Computed values

r2SCAN run on NaAg2Cd4 (I4/mmm) finished: DOS at the Fermi level = 0.35 per eV per atom
r2SCAN run on Ti2Y (Cmcm) finished: DOS at the Fermi level = 0.74 per eV per atom
r2SCAN run on HgAgGd2 (Fm-3m) finished: DOS at the Fermi level = 0.75 per eV per atom
r2SCAN run on SmIr3B2 (P6/mmm) finished: DOS at the Fermi level = 0.29 per eV per atom
r2SCAN run on Ga4AgIr (Cmmm) finished: DOS at the Fermi level = 0.24 per eV per atom
r2SCAN run on Rh2Ni2Gd3Si4 (Immm) finished: DOS at the Fermi level = 0.45 per eV per atom
r2SCAN run on Sn5In2 (R-3m) finished: DOS at the Fermi level = 0.52 per eV per atom
r2SCAN run on Rh6Zn2B (Fm-3m) finished: DOS at the Fermi level = 0.73 per eV per atom
r2SCAN run on Ir2Y3La2 (C2/m) finished: DOS at the Fermi level = 0.97 per eV per atom
r2SCAN run on fcc Nd finished: DOS at the Fermi level = 1.30 per eV per atom
r2SCAN run on Ni2TiZr (P2_1/m) finished: DOS at the Fermi level = 0.61 per eV per atom
r2SCAN run on Sc6Ge2AsTe3 (C2/m) finished: DOS at the Fermi level = 0.24 per eV per atom
r2SCAN run on ScFePt2 (P4/mmm) finished: DOS at the Fermi level = 0.34 per eV per atom
r2SCAN run on Y2PtAuAl4 (Amm2) finished: DOS at the Fermi level = 0.23 per eV per atom
r2SCAN run on SnGaPt5 (P4/mmm) finished: DOS at the Fermi level = 0.46 per eV per atom
r2SCAN run on Rh4SrB (P6/mmm) finished: DOS at the Fermi level = 1.01 per eV per atom
r2SCAN+rVV10 run on PtLa8P3Te4 (R-3m) finished: DOS at the Fermi level = 0.43 per eV per atom
r2SCAN run on Ga9Ir2 (P2_1/c) finished: DOS at the Fermi level = 0.20 per eV per atom
r2SCAN run on SnCu2Ca5 (I4/mcm) finished: DOS at the Fermi level = 0.41 per eV per atom
r2SCAN run on Ga2Rh4FeSc (P4/mmm) finished: DOS at the Fermi level = 0.20 per eV per atom
r2SCAN run on Zn2PtSr3 (Pnma) finished: DOS at the Fermi level = 0.67 per eV per atom
r2SCAN+rVV10 run on La4ZnSe2S (P2/m) finished: DOS at the Fermi level = 0.48 per eV per atom
r2SCAN run on ZnMnY2C (P4/mmm) finished: DOS at the Fermi level = 0.58 per eV per atom
r2SCAN run on Sn2In4Ba (Cmmm) finished: DOS at the Fermi level = 0.45 per eV per atom
r2SCAN run on Ir2MnCa2 (C2/c) finished: DOS at the Fermi level = 0.70 per eV per atom
r2SCAN run on Rh8Ru (I4/mmm) finished: DOS at the Fermi level = 1.03 per eV per atom
r2SCAN+rVV10 run on CrCe2Tl3Se6 (C2/m) finished: DOS at the Fermi level = 0.49 per eV per atom
r2SCAN run on BaN2 (I4/mmm) finished: DOS at the Fermi level = 0.086 per eV per atom
r2SCAN run on SnNi5Mn2 (Pbam) finished: DOS at the Fermi level = 0.37 per eV per atom
r2SCAN run on TaHfN (C2/m) finished: DOS at the Fermi level = 0.19 per eV per atom
r2SCAN run on BiPt9Mg2 (P4/mmm) finished: DOS at the Fermi level = 0.62 per eV per atom
r2SCAN+U run on Ru-1212 (RuCu2GdSr2O8) (P4/mbm) finished: DOS at the Fermi level = 0.056 per eV per atom